Simulation summary

We ran r2SCAN on an In atom (bonded to 5 O; to 6 O without the defect; 2.65 Å from the defect) at an O vacancy holding one H (charge -1; as H on metal; the missing O was bonded to 1 In, 1 Ga and 2 Zn; nearest metals Zn at 1.9 Å, Zn at 2.1 Å, In at 2.7 Å, Ga at 2.7 Å and Zn at 3.1 Å) in amorphous InGaZnO₄ (remark: not checked against measurements; a learned potential made the glass; metals trap two of the electrons, and in HSE06 such forms are almost never as stable as charge +1; without the cell's charged background, about 0.2 eV higher per unit of positive charge; with the core hole its sign may differ) and found that its initial-state In 1s binding-energy shift (relative to its element's mean in the defect-free film) is -0.02 eV and its initial-state In 1s binding-energy shift (relative to the same atom without the defect) is 0.04 eV.
When the gas-phase dissociative electron attachment e⁻ + Zr(NMe2)(OH)2 → Zr(OH)2⁻ + NMe2 is calculated with ωB97M-V//ωB97X-D3(BJ) (remark: not checked against measurements), the thermochemical threshold energy at 0 K is 3.39 eV.